DFT results

LN-type zinc metastannate, ε_[1-100] = +2.4%, uniaxial
functional: hybrid DFT (HSE06)
calculated band gap: 3.04 eV
lab value: unstrained ZnSnO3 (R3c): band gap 3.4 eV

CeNF (R-3m)
functional: r²SCAN+D3(BJ)
calculated band gap: 1.21 eV

intermetallic Ta2Mo3 (I4/mmm)
functional: hybrid DFT (HSE06)
calculated band gap: 0.00 eV

AgAlSiSe4 (I-4)
functional: hybrid DFT (HSE06)
calculated band gap: 2.86 eV

Zn5CdS2Se4 (P1)
functional: hybrid DFT (HSE06)
calculated band gap: 2.48 eV

C15H15N3O2 (P-1), pressurized to 3 GPa
functional: HISS
calculated band gap: 1.96 eV

SnPt3S4Se4 (P3m1), pressurized to 0.5 GPa
functional: r²SCAN+D3(BJ)
remark: doubtful: the gap is so narrow that the bands may be crossed or inverted
calculated band gap: 0.09 eV

InAl2C (P63/mmc)
functional: vdW-DF-C09
calculated band gap: 0.00 eV